DFT results

With SCAN, we obtain for a neutral Sc vacancy defect (site 4 of 4) in YSc4In2N7 (Cm, monoclinic) (28-atom simulation cell) (remark: doubtful: the moment doesn't fit the electron count, so bands are partly filled on this k-mesh) a total magnetic moment per cell of 2.74 μB and a largest on-site spin moment of 0.331 μB.
Calculations on an As-for-Se substitution in W2S3Se (P3m1, trigonal) (1-in-4 replacement) with DFT-r2SCAN (remark: doubtful: the moment doesn't fit the electron count, so bands are partly filled on this k-mesh) yield a total magnetic moment per cell of 0.688 μB and a largest on-site spin moment of 0.114 μB.
With DFT-PBEsol, we obtain for a Sb-for-Te substitution (site 4 of 6) in MgCdTe2 (P3m1, trigonal) (1-in-18 replacement) (remark: doubtful) a total magnetic moment per cell of 0.499 μB and a largest on-site spin moment of 0.086 μB.
Calculations on a neutral Ga vacancy defect (site 1 of 4) in InGa4Sb5 (Cm, monoclinic) (30-atom simulation cell) with DFT-PBE (remark: doubtful: the moment doesn't fit the electron count, so bands are partly filled on this k-mesh) yield a total magnetic moment per cell of 0.722 μB and a largest on-site spin moment of 0.066 μB.
With DFT-PBEsol, we obtain for a Bi-for-Mn substitution in MnRh2O4 (I4_1/amd, tetragonal) (1-in-4 replacement) (remark: doubtful: the moment doesn't fit the electron count, so bands are partly filled on this k-mesh) a total magnetic moment per cell of 5.042 μB and a largest on-site spin moment of 4.199 μB.
With WC, we obtain for a F-for-O substitution (next to 1 Hf and 2 Zr) in HZO (I-4m2, tetragonal) (25% F doping) (remark: doubtful: the moment doesn't fit the electron count, so bands are partly filled on this k-mesh) a total magnetic moment per cell of 0.835 μB and a largest on-site spin moment of 0.399 μB.
Calculations on a neutral Zn vacancy (site 5 of 5) in MgZn5S4Te2 (P3m1) (36-atom cell) with DFT-PBEsol (remark: doubtful) yield a total magnetic moment per cell of 0.262 μB and a largest on-site spin moment of 0.045 μB.
With DFT-r2SCAN, we obtain for N substituting for O (6-fold site) in Sr2ZrTiO6 (I4/m) (16.7% N) a total magnetic moment per cell of 1 μB and a largest on-site spin moment of 0.554 μB.
Calculations on a Ge-for-Al substitution (site 3 of 6) in Al2PAs (P3m1, trigonal) (1-in-24 replacement) with DFT-PBEsol (remark: doubtful: the moment doesn't fit the electron count, so bands are partly filled on this k-mesh) yield a total magnetic moment per cell of 0.556 μB and a largest on-site spin moment of 0.067 μB.
With DFT-r2SCAN, we obtain for a neutral Mo vacancy defect in WMoS4 (P-6m2, hexagonal) (24-atom simulation cell) (remark: doubtful) a total magnetic moment per cell of 1.937 μB and a largest on-site spin moment of 0.272 μB.
With DFT-PBE, we obtain for a neutral W vacancy in a sheet of WSe2 (36-atom cell) (remark: doubtful: the moment doesn't fit the electron count, so bands are partly filled on this k-mesh) a total magnetic moment per cell of 1.5 μB and a largest on-site spin moment of 0.087 μB.
With PBE+D3(BJ), we obtain for a neutral In vacancy defect (next to 1 Ga and 3 S) in InGaSSe (P3m1, trigonal) (32-atom simulation cell) (remark: doubtful) a total magnetic moment per cell of 0.223 μB and a largest on-site spin moment of 0.051 μB.